Calculated properties

compound; case; theory; remark; BE(W 4f7/2) relative to the Fermi edge with single-line experimental calibration [eV]; W 4f7/2 chemical shift referenced to the substrate's own W 4f7/2 line [eV]
W(110)-(2×1) with 0.5 ML of O in threefold hollow sites; "surface W atom (bonded to O and 10 W, and to C of the adsorbate; 1.1 Å below the adsorbate-free surface's top heavy atom) beside the adsorbed product of the step ZnEt2 → ZnEt* + Et*, coverage 0.88 per nm²"; PBEsol ΔSCF on r2SCAN+rVV10 geometries; "its lab check passed, but had no case like this; the product may have lower forms"; 31.56; 0.17